## amorphous Al2O3 on amorphous InGaZn4O7, O atom (bonded to 1 O at 1.46 Å, 1 Zn at 2.02 Å and 1 In at 2.17 Å; bonded to the added O; 0.6 Å into the amorphous InGaZn4O7 from the interface) at interstitial O (charge 0; 0.3 Å into the amorphous Al2O3 from the interface) in a stack
HSE06 ΔSCF results
remark: atoms' shifts narrowly missed their lab check; one small model of the interface
core-level O 1s binding-energy shift (relative to the same atom without the defect): 2.17 eV

## hydroxylated α-cristobalite SiO2(101) (single silanols, 4.9 OH/nm²), O atom (in H5O3Si2; bonded to 2 O) of the adsorbed product of the step O-SiH2(SiH3)* + O3 → O-SiH(SiH3)(OOOH)* (earlier: Si3H8 binds at O-H and loses SiH3 as SiH4), θ = 0.61 nm⁻²
HSE06 ΔSCF on r²SCAN+rVV10 geometries results
remark: not checked against measurements; the product may have lower forms; less sure, as electrons probably drifted into a level that the hole pulls down
core-level O 1s binding-energy shift (relative to O bonded to 2 O in gaseous O3): -6.89 eV

## amorphous oxide with a metal composition of In:Ga:Zn = 1:1:4, O atom (neighbours Ga at 1.87 Å (which has 4 O), Zn at 1.94 Å (4 O), In at 2.13 Å (5 O); 2.86 Å from the defect) at an O vacancy (charge +2; the missing O was bonded to 1 In and 2 Zn; nearest metals Zn at 1.9 Å, Zn at 2.2 Å, Zn at 2.6 Å, In at 3.0 Å and In at 3.4 Å)
HSE06 ΔSCF on r²SCAN geometries results
remark: not checked against measurements; a learned potential made the glass; without the cell's charged background, about 0.2 eV higher per unit of positive charge
core-level O 1s binding-energy shift (relative to its element's mean in the defect-free film): -0.28 eV

## monoclinic HfO2 in P21/c, Cu–In defect pair (Cu_i–In_Hf), charge +2, atom: O with 1 Cu at 1.82 Å, 2 Hf at 2.15 to 2.22 Å and 1 In at 2.27 Å, 1.8 Å from the defect
r²SCAN ΔSCF results
remark: such values missed their lab check; less sure, as charge may have moved towards the hole
core-level O 1s binding-energy shift (relative to the same site in the perfect crystal): 1.05 eV
core-level O 1s binding-energy shift (relative to the mean over O's sites in the perfect crystal): 0.80 eV
final-state (screening) part of the O 1s shift (relative to the same site in the perfect crystal): -0.62 eV